First-principles data

[r2SCAN] V_O near an interface of HfO2/SiO2/Si(001), 0.3 Å into the Si from interface 1, the upper (001) face of Si against SiO2, total charge 0, reaction: among the atoms of Si-Si + HCl, a step that breaks Si-Si, Hf-Cl and O-H and forms Si-H, Si-Cl and Si-H (remark: one path at one site in one model; an end point may not be fully relaxed; the path dips below its end; not checked against measurements): final-state energy relative to the isolated neutral site and gas-phase HCl = 0.01 eV